According to WC, NiAs-type titanium arsenide [P63/mmc, #194] (under +1.5% shear between [11-20] and [1-100]) has a DOS near EF (about ±0.2 eV) of 0.807 states/eV per atom and a mean magnitude of the group velocity on the Fermi surface of 2.926 10⁵ m/s.

At the HSE06 hybrid DFT level, Cu2InPd [P4/mmm, #123] (remark: doubtful: it includes the strain energy of another functional's geometry) shows an enthalpy of formation of -0.31 eV atom⁻¹.

According to MACE-MPA-0 (machine-learned potential), Al4IrPt [C2/m, #12] has a lowest ω_opt(Γ) (< 0 if imaginary) of 26.52 1/cm.

At the r2SCAN meta-GGA level, GaGeRhRu [F-43m, #216] shows an electron-phonon coupling parameter of 0.157 and an electronic mean free path ℓ at room temperature of 16.21 nm.